RPBE predicts that TiSi2O6 (space group C222) has a heat of formation of -2.7 eV/atom. DFT-PBE gives orthorhombic AlCuSb2Zn (space group Pmmm, no. 47) a heat of formation of 0.2 eV/atom.